First-principles data

At the revTPSS level, Cd2AsBr (P-6m2) (cell parameters taken from Cd2AsI) shows a calculated VBM–CBM gap of 0.0 eV.